Crystal  Space group  Case  Method  Remark  Result
IrRu4Mn  No. 6  -  r²SCAN  -  net magnetization 0.31 μB per atom
PdNiPt2S8  No. 2  -  r2SCAN+D3(BJ)  -  mean nearest-neighbour (NN) distance of palladium for a coordination number of 6 2.388 Å
Zr2MgBaO6  No. 121  -  r²SCAN  -  calculated electronic band gap 4.27 eV
SiGe3N4O2  No. 1  neutral O vacancy defect (next to 2 Ge), 30-atom cell, from the pure elements  HSE06  doubtful: it includes the strain energy of another functional's geometry  E_f 3.49 eV
Cu3Co3Te8  No. 166  neutral Cu-on-Te antisite defect (next to 2 Co and 2 Cu), 28-atom cell, from the pure elements  HSE06  doubtful: it includes the strain energy of another functional's geometry  E_f 2.04 eV
trirutile-type nickel(II) antimonate  -  (100) slab, 4.7 Å film  HISS  -  ionization potential 9.39 eV
La5As4S  No. 139  -  r2SCAN+D4  -  formation enthalpy -2.00 eV per atom
AlCo6Fe5  No. 71  (001) slab, 17.9 Å film  HSEsol  -  near-Fermi-level density of states (DOS, window half-width ≈ 0.2 eV) 0.127 states/eV per atom; spin polarisation near the Fermi level 97.04 %; largest local magnetic moment (spin contribution) 3.336 μB
PbGeTeO6  P312  -  HISS+SOC  -  calculated electronic band gap 4.19 eV
In2Sc4O  No. 139  neutral In-on-Sc antisite defect (10-fold site), 35-atom cell, from the pure elements  PET-OMAD-S (machine-learned potential)  -  E_f 0.97 eV
SnGeO3  No. 148  -  r2SCANh  -  photon energy at which the absorption coefficient reaches 10 μm⁻¹ 4.004 eV; R(589 nm) 12.41 %; real refractive index (589 nm) 2.088; imaginary refractive index (589 nm) 0.000; real refractive index (193 nm) 1.876; imaginary refractive index (193 nm) 0.829
YbPdCu4  F-43m  -  HISS  -  near-Fermi-level density of states (DOS, window half-width ≈ 0.4 eV) 0.225 states/eV per atom
antiperovskite SnBa3O  -  N at the O position, 1 in 8  PBEsol  doubtful  ΔE_sub 4.02 eV
W2Ta3TiN6  No. 156  neutral N vacancy defect (site 1 of 6), 48-atom cell, from the pure elements  PET-OMat-S (machine-learned potential)  -  E_f 4.09 eV
Cu7Ni2  No. 189  Pd at the Cu position (13-fold site), 14.3% Pd  WC  -  near-Fermi-level density of states (DOS, window half-width ≈ 0.4 eV) 0.768 states/eV per atom
Al2Pd  No. 62  Cd at the Al position (10-fold site), 1 in 16  r²SCAN  -  ΔE_sub 0.46 eV